{"compound": "SiH3Cl* → SiH3* + Cl* on Si-terminated CoSi2(111) with 4.0 Cp nm⁻² preadsorbed", "system": "1.49 nm² cell", "method": "r²SCAN+rVV10//rev-vdW-DF2", "remark": "the same calculation in rev-vdW-DF2 missed its lab check on clean surfaces' barriers; the layer has a lower arrangement that the search missed; a structure isn't fully relaxed; a lower path, on which other bonds change too, may exist; the barrier may be too low, as DFT didn't follow the whole path", "activation barrier from the adsorbed reactant [eV]": 1.57, "energy of the transition state relative to the gas-phase reactant [eV]": 1.15}
{"compound": "decomposition of surface-bound ZrF4 to surface-bound ZrF3 and F on Si-terminated ZrSi2(021) (c < a < b)", "method": "r²SCAN+rVV10//rev-vdW-DF2", "remark": "the same calculation in rev-vdW-DF2 missed its lab check; an earlier saddle may be higher; only an estimate, as no saddle converged", "activation barrier from the adsorbed reactant [eV]": 0.51, "energy of the transition state relative to the gas-phase reactant [eV]": -0.99}
{"compound": "reaction Ru(CH2CHCH2)2(cod)* → Ru(cyclo[CCH2CH2CHCHCH2CH2CH])(CH2CHCH2)2* + H* on Ru(0001) precovered with 7.5 NH per nm²", "system": "1.59 nm² cell, cod: 1,5-cyclooctadiene", "method": "rev-vdW-DF2", "remark": "this method missed its lab check on clean surfaces' barriers; the layer has a lower arrangement that the search missed", "activation barrier from the adsorbed reactant [eV]": 1.28, "energy of the transition state relative to the gas-phase reactant [eV]": 0.47}
{"compound": "dissociation of adsorbed H2 into 2 adsorbed H atoms on Ir(211) at an EtCp coverage of 2.2 nm⁻²", "system": "1.82 nm² cell", "method": "optB88-vdW//rev-vdW-DF2", "remark": "the same calculation in rev-vdW-DF2 missed its lab check on clean surfaces' barriers; the saddle is mainly another motion than the bond's breaking", "activation barrier from the adsorbed reactant [eV]": 0.09, "reverse activation barrier from the separately adsorbed products [eV]": 1.21}
{"compound": "the reaction Al(C2H5)(Cp)* → Al(C2H5)* + (Cp)* on Al/Sc-terminated Al3Sc(111)", "method": "RPBE//rev-vdW-DF2", "activation barrier from the adsorbed reactant [eV]": 0.15}
{"compound": "CH3OH* → CH3* + OH* on the Mo(110) surface with 1.7 PhEt nm⁻² preadsorbed", "system": "1.75 nm² cell, PhEt: ethylbenzene", "method": "r²SCAN+rVV10//rev-vdW-DF2", "remark": "the same calculation in rev-vdW-DF2 missed its lab check on clean surfaces' barriers; the search may have missed a lower arrangement of the layer", "activation barrier from the adsorbed reactant [eV]": 1.04, "reverse activation barrier from the separately adsorbed products [eV]": 3.20, "energy of the transition state relative to the gas-phase reactant [eV]": 0.33}
{"compound": "the reaction Al(CH3CH(CH2)CH3)3* → Al(CH3CH(CH2)CH3)2* + CH3CH(CH2)CH3* on Al/Ni-terminated NiAl(110) precovered with 3.0 (EtCp) per nm²", "system": "1.64 nm² cell", "method": "optB88-vdW//rev-vdW-DF2", "remark": "the same calculation in rev-vdW-DF2 missed its lab check on clean surfaces' barriers; only an estimate, as no saddle converged", "activation barrier from the adsorbed reactant [eV]": 2.74, "energy of the transition state relative to the gas-phase reactant [eV]": 1.56}
{"compound": "reaction W((CH3)3CN)2(N(CH3)2)2* → W((CH3)3CN)2(N(CH3)2)* + N(CH3)2* on Si-terminated tetragonal WSi2(112)", "method": "r²SCAN+rVV10//rev-vdW-DF2", "remark": "the same calculation in rev-vdW-DF2 missed its lab check; the saddle has no imaginary mode on a rigid slab; the surface itself rearranges; the barrier may be too low, as DFT didn't follow the whole path", "activation barrier from the adsorbed reactant [eV]": 0.41, "energy of the transition state relative to the gas-phase reactant [eV]": -3.20}